Relaxed structures from a DFT study of Ru on Si's site at the perfect 60° dislocation in Si (Fd-3m)

They can include metastable forms and reference structures, such as a clean host or a free molecule. Learned potentials proposed many of the starting structures, and made any amorphous part.

The defect in the dipole's cell (RuSi575), relaxed in r2SCAN:
576
Lattice="18.2425 -18.9558 -1.0481 21.6862 18.9558 0.6063 0 0 15.3992" pbc="T T T"
Si 23.827 -0.4 -0.189
Si 25.967 0.447 -0.206
Si 17.628 -2.76 -0.063
Si 19.826 -16.201 0.012
Si 22.112 -15.402 0.024
Si 20.051 -6.721 0.05
Si 22.262 -5.924 0.047
Si 15.479 -3.595 0.006
Si 22.107 -3.558 -0.037
Si 24.315 -2.737 -0.02
Si 15.486 -15.429 0.069
Si 15.642 -13.078 0.138
Si 22.278 -13.033 0.072
Si 24.551 -12.269 0.111
Si 17.847 -12.248 0.09
Si 17.894 -9.889 0.108
Si 24.597 -9.874 0.107
Si 20.104 -9.084 0.082
Si 13.502 -6.83 0.147
Si 26.846 -6.644 0.117
Si 15.644 -5.948 0.087
Si 29.097 -3.298 0.129
Si 11.3 -3.178 0.143
Si 13.543 -9.147 0.178
Si 26.853 -9.071 0.164
Si 29.098 -5.751 0.178
Si 11.344 -9.877 0.347
Si 31.54 -2.623 0.332
Si 10.892 -0.93 0.332
Si 32.237 -0.317 0.408
Si 9.13 -6.144 0.483
Si 38.786 -0.423 0.506
Si 34.508 0.406 0.506
Si 6.915 -6.786 0.606
Si 9.145 -3.858 0.588
Si 34.953 2.741 0.728
Si 4.992 -2.753 0.758
Si 30.799 3.854 0.916
Si 33.029 6.775 0.885
Si 5.434 -0.416 0.969
Si 7.709 0.309 1.039
Si 1.14 0.413 0.97
Si 30.814 6.137 1.012
Si 29.066 0.901 1.123
Si 8.401 2.619 1.133
Si 28.6 9.864 1.146
Si 28.648 3.15 1.324
Si 10.844 3.291 1.34
Si 10.844 5.746 1.294
Si 26.441 6.815 1.33
Si 13.089 9.066 1.309
Si 26.4 9.134 1.304
Si 24.303 13.066 1.347
Si 17.678 5.915 1.429
Si 24.297 5.937 1.392
Si 13.096 6.639 1.356
Si 19.89 6.711 1.428
Si 19.838 9.075 1.397
Si 15.343 9.873 1.365
Si 22.049 9.878 1.374
Si 22.096 12.238 1.392
Si 15.388 12.272 1.357
Si 17.663 13.029 1.405
Si 24.457 15.418 1.417
Si 15.624 2.727 1.493
Si 22.308 2.749 1.537
Si 17.832 3.549 1.512
Si 24.457 3.584 1.47
Si 17.828 15.398 1.451
Si 20.114 16.19 1.47
Si 13.976 -0.457 1.673
Si 20.538 -0.412 1.721
Si 27.194 -0.291 1.738
Si 16.114 0.39 1.66
Si 22.714 0.407 1.725
Si 18.76 -15.399 1.948
Si 18.757 -3.567 1.878
Si 25.545 -3.496 1.937
Si 14.377 -2.807 1.926
Si 20.941 -2.759 1.865
Si 16.523 -16.236 1.973
Si 18.933 -13.038 2.004
Si 21.171 -12.238 1.998
Si 21.222 -9.869 2.006
Si 16.798 -9.097 2.038
Si 23.46 -9.079 2.021
Si 16.74 -6.743 2.013
Si 23.422 -6.699 1.983
Si 18.924 -5.927 1.967
Si 25.656 -5.881 2.018
Si 12.365 -3.906 2.048
Si 27.786 -2.606 1.99
Si 14.58 -12.261 2.07
Si 14.615 -9.924 2.098
Si 27.976 -9.919 2.108
Si 30.23 -6.615 2.128
Si 12.437 -6.188 2.125
Si 32.52 -5.875 2.235
Si 31.185 0.713 2.242
Si 10.239 -9.162 2.31
Si 32.64 -3.488 2.267
Si 34.986 -2.758 2.339
Si 10.232 -6.862 2.369
Si 35.498 -0.427 2.431
Si 8.126 -2.954 2.548
Si 37.768 0.383 2.452
Si 5.869 -5.973 2.558
Si 5.941 -3.644 2.652
Si 33.961 3.615 2.672
Si 10.846 -0.898 2.777
Si 31.758 2.933 2.773
Si 34.06 5.945 2.779
Si 2.184 -0.399 2.897
Si 4.475 0.403 2.936
Si 8.567 -0.671 2.959
Si 4.955 2.74 2.996
Si 29.72 6.828 2.987
Si 29.701 9.13 3.044
Si 7.301 3.464 3.061
Si 7.422 5.856 3.093
Si 27.553 6.046 3.234
Si 9.711 6.6 3.196
Si 11.964 9.906 3.216
Si 25.312 9.934 3.224
Si 12.151 2.626 3.321
Si 14.288 5.88 3.302
Si 16.522 6.696 3.339
Si 23.193 6.728 3.317
Si 16.482 9.078 3.301
Si 23.138 9.083 3.293
Si 18.721 9.864 3.32
Si 18.772 12.233 3.328
Si 25.346 12.26 3.258
Si 21.013 13.031 3.327
Si 25.557 2.797 3.411
Si 14.398 3.496 3.382
Si 21.177 3.56 3.444
Si 27.645 3.72 3.35
Si 21.009 5.919 3.36
Si 21.188 15.392 3.385
Si 23.432 16.219 3.37
Si 12.691 0.306 3.502
Si 18.994 2.75 3.459
Si 17.221 -0.423 3.627
Si 19.384 0.402 3.618
Si 23.923 -0.391 3.67
Si 26.089 0.487 3.663
Si 22.109 -3.554 3.811
Si 17.636 -2.766 3.794
Si 24.324 -2.739 3.831
Si 19.822 -16.198 3.863
Si 15.467 -15.432 3.906
Si 22.105 -15.396 3.873
Si 22.274 -13.03 3.921
Si 17.843 -12.252 3.937
Si 20.103 -9.085 3.93
Si 20.052 -6.72 3.896
Si 15.642 -5.956 3.943
Si 22.264 -5.922 3.894
Si 15.489 -3.601 3.852
Si 11.222 -2.999 3.858
Si 15.633 -13.077 3.975
Si 24.548 -12.266 3.958
Si 17.891 -9.891 3.956
Si 24.595 -9.873 3.955
Si 26.85 -9.074 4.013
Si 26.84 -6.649 3.966
Si 29.091 -5.76 4.025
Si 29.08 -3.31 3.971
Si 13.546 -9.183 4.056
Si 13.514 -6.873 4.051
Si 11.341 -9.906 4.201
Si 31.506 -2.641 4.175
Si 32.065 -0.308 4.192
Si 9.139 -6.099 4.322
Si 34.405 0.409 4.322
Si 9.137 -3.8 4.413
Si 38.801 -0.43 4.366
Si 6.928 -6.77 4.454
Si 5.016 -2.751 4.623
Si 34.925 2.734 4.565
Si 33.02 6.741 4.741
Si 1.13 0.418 4.817
Si 30.81 3.777 4.786
Si 5.532 -0.425 4.859
Si 30.808 6.075 4.871
Si 7.878 0.288 4.976
Si 8.434 2.624 4.994
Si 28.609 9.874 5
Si 10.85 5.749 5.148
Si 26.43 6.856 5.126
Si 26.398 9.166 5.126
Si 10.859 3.298 5.199
Si 24.301 5.943 5.237
Si 13.1 6.639 5.208
Si 13.09 9.064 5.161
Si 19.836 9.075 5.249
Si 15.346 9.863 5.219
Si 22.049 9.879 5.225
Si 22.097 12.241 5.245
Si 15.393 12.254 5.215
Si 24.308 13.063 5.209
Si 15.613 2.727 5.34
Si 28.713 2.992 5.304
Si 24.454 3.588 5.327
Si 17.674 5.913 5.281
Si 19.888 6.71 5.281
Si 17.666 13.019 5.257
Si 17.833 15.385 5.307
Si 24.473 15.418 5.281
Si 20.116 16.185 5.321
Si 22.305 2.755 5.382
Si 17.827 3.544 5.362
Si 13.844 -0.502 5.496
Si 16.01 0.378 5.496
Si 22.711 0.411 5.539
Si 20.548 -0.413 5.551
Si 18.762 -3.571 5.732
Si 20.944 -2.76 5.715
Si 27.229 -0.326 5.656
Si 16.503 -16.234 5.817
Si 18.748 -15.403 5.797
Si 21.167 -12.242 5.849
Si 23.417 -6.705 5.834
Si 18.931 -5.93 5.818
Si 12.293 -3.74 5.811
Si 25.538 -3.508 5.79
Si 14.379 -2.811 5.763
Si 27.784 -2.641 5.849
Si 18.926 -13.042 5.854
Si 14.595 -12.279 5.927
Si 21.218 -9.873 5.857
Si 16.802 -9.097 5.889
Si 23.457 -9.085 5.872
Si 16.748 -6.742 5.863
Si 12.388 -6.066 5.941
Si 25.651 -5.891 5.871
Si 14.63 -9.952 5.958
Si 27.976 -9.915 5.958
Si 30.229 -6.611 5.978
Si 32.519 -5.872 6.08
Si 32.639 -3.484 6.109
Si 10.244 -9.15 6.15
Si 10.223 -6.846 6.209
Si 34.983 -2.756 6.185
Si 35.454 -0.419 6.248
Si 31.359 0.644 6.21
Si 37.744 0.385 6.285
Si 5.884 -5.963 6.41
Si 8.187 -2.952 6.422
Si 29.074 0.886 6.353
Si 5.984 -3.632 6.514
Si 33.998 3.616 6.54
Si 34.075 5.944 6.635
Si 2.164 -0.394 6.73
Si 4.436 0.415 6.748
Si 31.815 2.914 6.653
Si 4.953 2.746 6.837
Si 29.727 6.808 6.842
Si 8.768 -0.727 6.917
Si 7.301 3.479 6.901
Si 7.421 5.866 6.938
Si 29.714 9.118 6.893
Si 9.71 6.607 7.044
Si 27.579 3.898 7.122
Si 27.506 6.177 7.055
Si 23.143 9.085 7.143
Si 11.964 9.91 7.066
Si 25.328 9.908 7.084
Si 25.363 12.246 7.114
Si 12.154 2.594 7.18
Si 14.394 3.486 7.236
Si 14.284 5.872 7.156
Si 21.016 5.917 7.21
Si 16.518 6.692 7.193
Si 23.201 6.731 7.167
Si 16.479 9.074 7.156
Si 18.718 9.861 7.173
Si 18.768 12.23 7.183
Si 21.008 13.028 7.179
Si 21.179 15.389 7.237
Si 23.417 16.224 7.214
Si 18.997 2.749 7.308
Si 25.567 2.792 7.253
Si 21.181 3.556 7.296
Si 17.221 -0.418 7.443
Si 12.753 0.279 7.425
Si 19.397 0.401 7.449
Si 23.811 -0.404 7.507
Si 25.947 0.437 7.488
Si 17.627 -2.761 7.637
Si 19.823 -16.201 7.71
Si 22.109 -15.403 7.722
Si 20.049 -6.723 7.749
Si 22.261 -5.926 7.746
Si 15.478 -3.598 7.706
Si 22.106 -3.561 7.662
Si 24.313 -2.739 7.68
Si 15.478 -15.435 7.773
Si 15.637 -13.084 7.838
Si 22.276 -13.034 7.771
Si 17.843 -12.252 7.79
Si 24.55 -12.27 7.81
Si 17.891 -9.892 7.807
Si 24.596 -9.875 7.806
Si 20.102 -9.087 7.781
Si 13.501 -6.836 7.846
Si 26.843 -6.647 7.818
Si 15.642 -5.951 7.787
Si 29.09 -3.305 7.832
Si 11.299 -3.179 7.843
Si 13.541 -9.155 7.877
Si 26.852 -9.073 7.864
Si 29.095 -5.756 7.88
Si 11.342 -9.888 8.046
Si 31.535 -2.658 8.037
Si 10.893 -0.93 8.03
Si 32.229 -0.36 8.128
Si 9.13 -6.144 8.183
Si 38.782 -0.422 8.214
Si 34.496 0.394 8.219
Si 6.916 -6.79 8.304
Si 9.145 -3.858 8.288
Si 34.943 2.727 8.435
Si 4.991 -2.75 8.456
Si 33.031 6.761 8.586
Si 5.434 -0.413 8.668
Si 7.709 0.309 8.738
Si 1.138 0.413 8.674
Si 30.834 3.753 8.666
Si 30.836 6.064 8.731
Si 28.978 0.936 8.775
Si 8.402 2.619 8.833
Si 28.602 9.859 8.843
Si 28.638 3.181 9.036
Si 10.844 3.291 9.04
Si 10.844 5.746 8.994
Si 26.442 6.815 9.034
Si 13.088 9.066 9.011
Si 26.401 9.134 9.006
Si 24.303 13.066 9.047
Si 17.678 5.915 9.129
Si 24.298 5.936 9.092
Si 13.096 6.639 9.057
Si 19.89 6.711 9.127
Si 19.837 9.075 9.097
Si 15.343 9.873 9.072
Si 22.049 9.878 9.073
Si 22.096 12.238 9.092
Si 15.387 12.271 9.072
Si 17.663 13.028 9.109
Si 24.457 15.418 9.117
Si 15.624 2.727 9.192
Si 22.311 2.749 9.237
Si 17.832 3.549 9.211
Si 24.462 3.583 9.17
Si 17.826 15.397 9.164
Si 20.113 16.191 9.174
Si 13.976 -0.457 9.373
Si 20.538 -0.412 9.422
Si 27.163 -0.304 9.436
Si 16.115 0.389 9.36
Si 22.714 0.406 9.428
Si 18.76 -15.397 9.646
Si 18.757 -3.568 9.578
Si 25.545 -3.496 9.637
Si 14.377 -2.808 9.625
Si 20.941 -2.76 9.565
Si 16.523 -16.233 9.676
Si 18.933 -13.037 9.703
Si 21.172 -12.237 9.697
Si 21.223 -9.869 9.706
Si 16.796 -9.099 9.738
Si 23.46 -9.079 9.721
Si 16.739 -6.745 9.712
Si 23.422 -6.699 9.683
Si 18.923 -5.928 9.666
Si 25.655 -5.881 9.719
Si 12.365 -3.907 9.747
Si 27.786 -2.611 9.699
Si 14.577 -12.268 9.773
Si 14.612 -9.929 9.798
Si 27.976 -9.917 9.809
Si 30.23 -6.609 9.834
Si 12.437 -6.19 9.823
Si 32.514 -5.856 9.946
Si 31.061 0.655 9.893
Si 10.239 -9.165 10.008
Si 32.627 -3.458 10
Si 34.974 -2.75 10.045
Si 10.232 -6.865 10.068
Si 8.125 -2.953 10.247
Si 35.468 -0.422 10.159
Si 37.753 0.389 10.158
Si 5.867 -5.968 10.252
Si 5.939 -3.641 10.348
Si 33.963 3.597 10.39
Si 10.847 -0.898 10.476
Si 34.056 5.932 10.483
Si 2.186 -0.399 10.597
Si 4.476 0.404 10.636
Si 31.787 2.832 10.588
Si 8.568 -0.671 10.659
Si 4.954 2.741 10.694
Si 29.727 6.815 10.68
Si 29.704 9.12 10.737
Si 7.301 3.465 10.76
Si 7.422 5.857 10.792
Si 27.556 6.047 10.94
Si 9.711 6.602 10.895
Si 11.964 9.91 10.917
Si 25.311 9.933 10.925
Si 12.151 2.626 11.02
Si 14.287 5.88 11.002
Si 16.522 6.696 11.041
Si 23.193 6.728 11.016
Si 16.482 9.077 11.005
Si 23.138 9.082 10.991
Si 18.721 9.863 11.021
Si 18.772 12.232 11.031
Si 25.346 12.26 10.958
Si 21.013 13.03 11.028
Si 25.558 2.797 11.113
Si 14.397 3.496 11.081
Si 21.177 3.559 11.143
Si 27.646 3.721 11.07
Si 21.008 5.918 11.059
Si 21.187 15.391 11.087
Si 23.432 16.219 11.07
Si 12.691 0.306 11.201
Si 18.994 2.75 11.158
Si 17.223 -0.422 11.328
Si 19.386 0.402 11.319
Si 23.927 -0.389 11.375
Si 26.094 0.49 11.373
Si 22.111 -3.552 11.511
Si 17.636 -2.766 11.493
Si 24.326 -2.737 11.532
Si 19.823 -16.197 11.56
Si 15.493 -15.406 11.612
Si 22.106 -15.395 11.571
Si 22.275 -13.029 11.62
Si 17.853 -12.24 11.638
Si 20.107 -9.08 11.629
Si 20.054 -6.716 11.596
Si 15.643 -5.956 11.642
Si 22.266 -5.919 11.594
Si 15.49 -3.601 11.551
Si 11.222 -2.999 11.556
Si 15.646 -13.06 11.678
Si 24.548 -12.265 11.658
Si 17.896 -9.883 11.656
Si 24.596 -9.871 11.655
Si 26.851 -9.071 11.713
Si 26.842 -6.644 11.666
Si 29.091 -5.747 11.726
Si 29.097 -3.292 11.677
Si 13.547 -9.182 11.756
Si 13.515 -6.871 11.75
Ru 32.053 -0.176 11.794
Si 11.342 -9.905 11.9
Si 31.505 -2.49 11.884
Si 9.138 -6.098 12.02
Si 34.336 0.453 12.031
Si 6.926 -6.762 12.145
Si 9.137 -3.799 12.112
Si 38.799 -0.429 12.062
Si 5.016 -2.751 12.322
Si 34.968 2.751 12.278
Si 33.022 6.742 12.443
Si 1.13 0.418 12.515
Si 30.806 3.788 12.516
Si 5.535 -0.425 12.558
Si 30.809 6.085 12.573
Si 7.879 0.288 12.676
Si 8.434 2.625 12.693
Si 28.605 9.884 12.685
Si 10.85 5.75 12.848
Si 26.43 6.855 12.83
Si 26.397 9.166 12.826
Si 10.859 3.299 12.899
Si 24.299 5.943 12.936
Si 13.1 6.64 12.907
Si 13.09 9.066 12.861
Si 19.837 9.074 12.948
Si 15.344 9.868 12.92
Si 22.05 9.878 12.924
Si 22.098 12.239 12.944
Si 15.39 12.262 12.917
Si 24.309 13.063 12.908
Si 15.613 2.727 13.04
Si 28.721 2.974 13.016
Si 24.449 3.589 13.026
Si 17.674 5.912 12.98
Si 19.888 6.709 12.98
Si 17.664 13.022 12.958
Si 17.827 15.388 13.007
Si 24.473 15.418 12.98
Si 20.111 16.186 13.02
Si 22.302 2.755 13.081
Si 17.828 3.543 13.062
Si 13.844 -0.502 13.196
Si 16.01 0.378 13.195
Si 22.716 0.412 13.244
Si 20.553 -0.412 13.253
Si 18.763 -3.569 13.431
Si 20.945 -2.759 13.415
Si 27.255 -0.313 13.367
Si 16.517 -16.229 13.518
Si 18.758 -15.4 13.498
Si 21.17 -12.239 13.549
Si 23.419 -6.702 13.534
Si 18.933 -5.927 13.517
Si 12.293 -3.738 13.51
Si 25.542 -3.503 13.49
Si 14.38 -2.81 13.463
Si 27.788 -2.637 13.547
Si 18.931 -13.039 13.554
Si 14.601 -12.268 13.628
Si 21.22 -9.87 13.556
Si 16.806 -9.091 13.589
Si 23.459 -9.083 13.572
Si 16.749 -6.738 13.563
Si 12.389 -6.063 13.64
Si 25.653 -5.886 13.571
Si 14.634 -9.944 13.659
Si 27.978 -9.912 13.657
Si 30.231 -6.603 13.675
Si 10.243 -9.146 13.848
Si 32.514 -5.844 13.773
Si 32.633 -3.44 13.791
Si 31.433 0.653 13.83
Si 10.223 -6.843 13.907
Si 34.976 -2.742 13.879
Si 35.446 -0.407 13.931
Si 37.743 0.393 13.975
Si 5.884 -5.963 14.108
Si 8.187 -2.953 14.121
Si 29.127 0.869 14.063
Si 5.984 -3.632 14.213
Si 34.004 3.634 14.236
Si 34.081 5.957 14.339
Si 2.165 -0.395 14.427
Si 4.437 0.414 14.447
Si 31.821 2.935 14.373
Si 4.953 2.746 14.537
Si 29.712 6.848 14.523
Si 8.769 -0.728 14.617
Si 7.301 3.48 14.6
Si 7.421 5.867 14.637
Si 29.703 9.148 14.581
Si 9.711 6.608 14.744
Si 27.577 3.881 14.825
Si 27.509 6.166 14.754
Si 23.143 9.085 14.842
Si 11.965 9.915 14.765
Si 25.328 9.91 14.783
Si 25.363 12.247 14.813
Si 12.153 2.594 14.879
Si 14.394 3.486 14.935
Si 14.284 5.872 14.855
Si 21.016 5.917 14.909
Si 16.518 6.691 14.892
Si 23.201 6.731 14.866
Si 16.48 9.073 14.853
Si 18.719 9.861 14.871
Si 18.769 12.229 14.88
Si 21.009 13.028 14.877
Si 21.179 15.388 14.933
Si 23.417 16.223 14.912
Si 18.996 2.749 15.007
Si 25.56 2.795 14.951
Si 21.18 3.556 14.996
Si 17.221 -0.417 15.143
Si 12.752 0.279 15.124
Si 19.397 0.401 15.148
